We ran HSE06 on the (110) surface of MoPt2Cu (P4/mmm) (7.8 Å film) and found that its work function is 4.85 eV.

When the (001) facet of SrRhAs (No. 198) (13.0 Å thick film) is calculated with r2SCAN, the work function is 3.36 eV.

We ran r2SCAN on the (11-20) facet of AgMnSe2 (No. 164) (5.6 Å thick film) and found that its work function is 5.46 eV.

We ran PBEsol on the (110) surface of V5Mo3 (P4/mmm) (6.4 Å film) and found that its work function is 4.83 eV.

We ran r2SCAN on a (100) thin film of YPd2Si2 (t ≈ 8 Å, outermost Pd atoms replaced with Pt) and found that its work function is 4.33 eV.

We ran PBEsol on a (10-10) thin film of Ca3IrAl3Si2 (slab thickness of about 12 Å, indexed in the ordered cell, Ca atoms nearest the surface replaced with Ba) and found that its work function is 2.21 eV.

We ran optB88-vdW on a (010) thin film of silver difluoride (t ≈ 11 Å, outermost F atoms replaced with I) and found that its work function is 5.21 eV.

When the (110) facet of CsCl-type iron monosilicide (17.4 Å thick film) is calculated with PBEsol, the work function is 5.03 eV.

We ran PBEsol on the (11-20) facet of PtAuBi2 (No. 166) (8.0 Å thick film) and found that its work function is 4.37 eV.

We ran HISS on the (100) facet of NbMoN (No. 129) (7.7 Å thick film) and found that its work function is 3.73 eV.

We ran HSE06+D3(BJ) on a 2D form of TaSeTe (No. 156) (2 layers thick) (remark: doubtful) and found that its work function is 4.78 eV.

When the point defect I_Te (next to 3 Ga) in a sheet of In2Ga4Te3S3 (site fraction 1/9) is calculated with r2SCAN+D3(BJ) (remark: doubtful), the work function is 4.05 eV.

When the (110) surface of MgNb2Rh3 (P4/mmm) (4.1 Å film) is calculated with HSE06, the work function is 4.12 eV.

We ran HSE06 on the (110) facet of IrNiSi (No. 216) (11.5 Å thick film) and found that its work function is 5.04 eV.

When the (110) surface of Ir2ZnAl (Fm-3m) (8.5 Å film) is calculated with HISS+SOC, the work function is 4.95 eV.

We ran LDA on the (101) facet of Ba3Mg2 (No. 123) (16.8 Å thick film) and found that its work function is 1.42 eV.

When the (110) surface of Ti3TaMn2 (P4/mmm) (8.4 Å film) is calculated with r2SCAN+rVV10, the work function is 4.63 eV.

When the (11-20) surface of Ca2Ni3CuSi2 (P3m1) (6.0 Å film) is calculated with HSE12s, the work function is 3.61 eV.

When the (001) facet of MgZn2 (No. 15) (4.8 Å thick film) is calculated with LDA, the work function is 4.03 eV.

We ran r2SCAN on the (101) facet of delta′-dititanium nitride (11.2 Å thick film) and found that its work function is 2.81 eV.

When the (001) facet of NbV2Ga2 (No. 12) (14.5 Å thick film) is calculated with r2SCAN (remark: doubtful: the cells may be in different spin or electronic states, so their differences needn't come from the stated change), the work function is 3.47 eV.

We ran r2SCAN on the (010) facet of GeSi3C3Sn (No. 38) (10.3 Å thick film) and found that its work function is 4.92 eV.

We ran LDA on the (11-20) facet of KRhTe2 (No. 160) (10.2 Å thick film) and found that its work function is 3.80 eV.

When the (100) facet of BaLaSi2 (No. 63) (9.1 Å thick film) is calculated with HSE06, the work function is 2.93 eV.

We ran HSE06 on the (001) surface of Cr4AlTe8 (F-43m) (5.5 Å film) (remark: doubtful: this k-mesh is coarse for a metal) and found that its work function is 5.29 eV.

When the (110) surface of LaNb2O6 (C2/m) (3.7 Å film) is calculated with PBEsol, the work function is 3.47 eV.

We ran N12 on the (10-10) surface of Sc3Ru2IrAl3 (P-62m) (5.9 Å film) and found that its work function is 3.37 eV.

We ran r2SCAN+SOC on the (010) facet of Pd3Au4 (No. 71) (7.9 Å thick film) and found that its work function is 5.16 eV.

When the (11-20) facet of BaLaPd2Sb2 (No. 164) (6.8 Å thick film) is calculated with r2SCAN, the work function is 3.82 eV.

When the (110) surface of Ir3Ni7 (C2/m) (10.4 Å film) is calculated with HSE06, the work function is 4.85 eV.

We ran HSE06 on the (010) facet of BaCaZn (No. 12) (8.9 Å thick film) and found that its work function is 2.48 eV.

When the (110) facet of Ta3Ni2 (No. 139) (6.7 Å thick film) is calculated with r2SCAN, the work function is 4.58 eV.